Simulation summary

At the HSE06 hybrid DFT level, GaAl₃Te₆ (P1) shows a computed minimum direct band gap of 1.39 eV and a computed E_gap with SO coupling of 1.28 eV.
According to Boltzmann equation in r²SCAN+U, V₂SiO₄ (Fd3̄m) (temperature: 300, grain: 20) has a mean fractional linewidth ⟨Γ/ω⟩ at T = 300 K from the r2SCAN+U phonon Boltzmann equation of 0.70 % and a coherence fraction κ_C/κ_L at 300 K (r2SCAN+U, BTE) of 1.65 %.
According to r2SCAN meta-GGA, Cu₃Ga(211) (Pm3̄m) has a work function of 4.6 eV.
According to r2SCAN meta-GGA, the (100) surface of SrFe2O4 (P21) has a surface formation energy of 1.0 J m-2.
According to HSE06 hybrid DFT, TaNbSiTe4 (P21/c) has a computed energy band gap of 0.2 eV.
At the r²SCAN with the gap of HSE06, with independent particles level, AlTiTaO₆ (P4₂nm) shows a film extinction coefficient at 193 nm of 0.89 and a 193 nm refractive index (RI) of the film of 2.34.
According to r2SCAN meta-GGA, NaFeS₂ (Pna2₁) has a bulk elastic modulus of 34 GPa.
At the r²SCAN+rVV10 level, Ag2HgP8 (P21/c) shows a magnetization M of 0.0 μ_B/atom.
According to DFT (PBEsol), the (11-21) surface of Cr3N (P6322) (no spin) has a surface formation energy of 2.8 J m-2.
At the Ziman's formula (on r²SCAN's electron-phonon coupling, with PBEsol's spin-orbit correction) level, Y4NiAu3 (Pmm2) shows a (1/ρ)(dρ/dT) of the phonon-limited resistivity at 300 K in r2SCAN with any SOC correction of 0.348 % per K.
At the HSE06 hybrid DFT level, AsTe₂ (C2) shows a computed minimum direct band gap of 0.67 eV.
According to r2SCAN meta-GGA, B4C (Cm) has a lattice thermal conductivity along the most conductive direction at 300 K (BTE, r2SCAN) of 167.76 W/(m K) and a r2SCAN isotope effect P = (κ_pure − κ_nat)/κ_nat on the lattice thermal conductivity at 300 K of 13.8 %.